First-principles data

compound, space group, functional, average Drude plasma frequency [eV]
Sc2Co2Ni15, R-3m, "r²SCAN, from the Fermi surface", 3.33